Calculated properties

With r2SCAN+rVV10, we obtain for a gain peak (mostly the bend of CH bonded to two C and Hf; the 4th highest in wavenumber of 4 such) in the infrared difference spectrum (after less before, reacting groups only, field normal to the surface, 20 cm-1 line width) of the step O-H* + HfCp2Cl2 → O-Hf(C5H5)2Cl* + HCl on hydroxylated monoclinic HfO2(-111), with 2.3 terminal OH and 2.3 bridging OH per nm² (1.3 nm² cell) (remark: not checked against measurements; other bonds also changed, which the equation doesn't show; the product may have lower forms) a per-cell gain in infrared absorption intensity, given as that of one equally tall line of 12 km/mol. Calculations on a substitutional Sc impurity in cubic diamond (carbon) (charge 0, spin 1/2, about Cs symmetry, nucleus: Sc with 12 C at 1.86 to 2.64 Å, part of the defect, 1.86 Å from the atom with the most spin) with PBEsol on HSE06 geometries (remark: not checked against measurements) yield a C_Q(⁴⁵Sc) of 12.9 MHz. With LAK ΔSCF on r2SCAN geometries, we obtain for an O atom (neighbours Zn at 1.92 Å (which has 4 O), Zn at 1.96 Å (4 O), Zn at 1.96 Å (4 O), Zn at 2.00 Å (4 O)) in non-crystalline Ga-Zn oxide of metal composition Ga:Zn = 1:5 (defect-free quenched configuration #7) (remark: not checked against measurements; a learned potential made the glass) an E_B(O 1s) − ⟨E_B(O 1s, defect-free film)⟩ of 0.12 eV. Calculations on vacancy-mediated Ir diffusion in cubic ruthenium monosilicide [Pm-3m] (replacing silicon, with a silicon-site vacancy as its partner) with r²SCAN yield a QTAIM (Bader) net atomic charge of Ir at the saddle point of -0.65 e, a transition-state iridium magnetic moment of 0 Bohr magnetons, a transition-state relaxation volume of 0.5 Å³, a minimum Ir-Si distance at the transition state of 2.48 angstrom and a minimum Ir-Ru distance at the transition state of 2.57 angstrom. With HSE06, we obtain for a Cu dopant on an Y site in cubic yttrium oxide [Ia-3] (charge +2, spin 1, on the Y site with 6 O at a mean 2.28 Å, about C1 symmetry, nucleus: Y with 6 O at 2.18 to 2.36 Å, 2.27 Å from the atom with the most spin) (remark: hardly checked against measurements for such a metal; a lower, rearranged state exists; the isotropic part lacks core polarization) a ⁸⁹Y HFC principal value (smallest in magnitude) of 3.34 MHz, an yttrium-89 principal hyperfine coupling of intermediate magnitude of 6.35 MHz and a largest-magnitude principal value of the ⁸⁹Y hyperfine tensor of 6.81 MHz. Calculations on the near-interfacial N-on-O defect (H added) in Al2O3 (amorphous) on In2O3(001) (bixbyite) (7.2 Å inside the bixbyite In2O3 layer, measured from interface 1) with HISS (remark: one site in one model; the passivant doesn't stay bonded at the defect; includes a wider rearrangement of the stack; an unsure charge correction; its depth differs with its charge; the same calculation in HSE06 missed its lab check) yield a (+5/0) charge-transition level measured from the valence-band top of bixbyite In2O3 of 1.88 eV. With DD-PBE0 on HSE06 geometries, we obtain for a Tc dopant on a Ti site in antiferrodistortive strontium titanate (charge +1, spin 1, about C1 symmetry, nucleus: Tc with 6 O at 1.89 to 2.01 Å, part of the defect and with the most spin) (remark: transition-metal guests' couplings missed their lab check; some of the distortion may be the host's own; the orbital term is left out, and may be large) an a_iso for technetium-99 of -315 MHz and a technetium-99 anisotropic hyperfine coupling b (A∥ = a + 2b) of 63.9 MHz. With r2SCAN+rVV10, we obtain for rock salt GaN with P on 4.17% of the anion sites (no applied stress or strain, modeled with a Ga48P2N46 cell) a mean q_B(Ga) of 1.66 e, a mean q_B(N) of -1.69 e and a mean q_B(P) of -1.05 e. Calculations on the O atom (of those within 4 Å) whose 1s level changes most at an O vacancy (charge 0) in amorphous indium gallium zinc oxide with an atomic ratio of In:Ga:Zn = 1:2:1 with LAK with a full core hole on r2SCAN geometries (remark: such values missed their lab check; a learned potential made the glass; some sites include a lasting rearrangement of the glass) yield a mean shift of the O K-edge absorption onset for the 4 sites coordinated by 1 In and 2 Ga, relative to the same atom in the defect-free structure of -0.29 eV, a site-matched ΔE_0 of the O K edge onset relative to the pristine host, averaged over 9 sites bonded to 1 In, 1 Ga and 1 Zn of -0.24 eV, a site-matched ΔE_0 of the O K edge onset relative to the pristine host, averaged over 3 sites bonded to 1 In, 1 Ga and 2 Zn of -0.43 eV, a site-averaged oxygen K-edge X-ray absorption centroid shift (32 sites, each referenced to the same atom without the defect) of 0.00 eV, a change in centroid energy of an atom's O K-edge absorption on introducing the defect, lowest of 32 sites of -0.38 eV and an O K-edge XANES centroid shift vs. the same atom without the defect (max of 32 sites) of 0.76 eV. With HSE06-D3//r2SCAN+rVV10, we obtain for CF2 on Ge(100)-(2×1) where every dimer carries one SH on one atom and one H on the other, the SH always on the same side of the row (molecular adsorption, coverage 0.78 nm⁻²) (remark: not checked against measurements; at best metastable, as a reacted form is lower in r2SCAN+rVV10) an adsorption energy E_ads (negative = exothermic) of -0.20 eV. With DD-RSH-CAM, we obtain for a Ta dopant on a Ga site in cubic ordered Ga0.875Al0.125As [F-43m] (ordered alloy, Wyckoff position 4a, coordinated by 4 As at an average distance of 2.46 Å) a shortest Ta–As bond length, q = +2 of 2.47 angstrom, an off-center distance of the Ta dopant, charge state +2 of 0.08 angstrom, a shortest Ta–As bond length, q = +1 of 2.49 angstrom, an off-center distance of the Ta dopant, charge state +1 of 0.06 angstrom, a shortest Ta–As bond length, q = 0 of 2.51 angstrom and an off-center distance of the Ta dopant, charge state 0 of 0.01 angstrom. Calculations on a Ga atom (bonded to 4 O; 2.89 Å from the defect) at an O vacancy (charge 0; the missing O was bonded to 2 Ga and 1 Zn; nearest metals Ga at 1.6 Å, Ga at 1.6 Å, Zn at 2.3 Å, Ga at 2.9 Å and Ga at 3.2 Å) in non-crystalline Ga-Zn oxide of metal composition Ga:Zn = 5:1 with HSE06 on r2SCAN geometries (remark: such values missed their lab check; a learned potential made the glass) yield a quadrupole interaction constant C_Q of the ⁷¹Ga nucleus of 17.6 MHz. Calculations on TS2 for W–O bond cleavage in WO2(OH)-OWO2OH (WO3 cluster model) by aqueous H2PO4⁻ (3 further explicit waters, etchant at 1 mol/L, a path on which the metal first binds the new group; at this point: W-O forms) with ωB97M-V/SMD//B3LYP-D4 yield a WBI(W–O_leaving) of 0.91, an IAO atomic charge at the W centre of 2.06 e, a net atomic charge of the leaving O from IAO population analysis of -0.80 e and a WBI of the forming W–O bond of 0.07. With RPBE on r2SCAN geometries, we obtain for vacancy-mediated vanadium diffusion in trigonal Ni2Al3 [P-3m1] (replacing nickel, with a nickel-site vacancy as its partner) (remark: the same calculation in r2SCAN missed its lab check; an upper bound) an activation energy of diffusion at a fixed vacancy concentration of 1.55 eV. Calculations on the band of the antisymmetric Si-O stretch of O bonded to two Si (one mode per cell) at the reacting site after the step SiMe3(NMe2) → SiMe3* + NMe2* on bare α-quartz SiO2(0001), closed by siloxane bridges (cell covering 1.4 square nanometres) with GGA-PBEsol (remark: such values missed their lab check in r2SCAN+rVV10; the product may have lower forms) yield a harmonic vibrational frequency of 1062 1/cm. Calculations on an In atom (bonded to 5 O; 3.43 Å from the defect) at an O vacancy holding one H (charge -1; as H on metal; the missing O was bonded to 2 In and 1 Ga; nearest metals In at 2.0 Å, Ga at 2.2 Å, In at 2.3 Å, In at 3.4 Å and Ga at 3.6 Å) in amorphous indium gallium zinc oxide with an atomic ratio of In:Ga:Zn = 3:1:1 with LAK on r2SCAN geometries (remark: such values missed their lab check, which had only other elements; a learned potential made the glass; metals trap two of the electrons, and in HSE06 such forms are almost never as stable as charge +1) yield a quadrupole coupling constant C_Q of ¹¹⁵In of 220 MHz.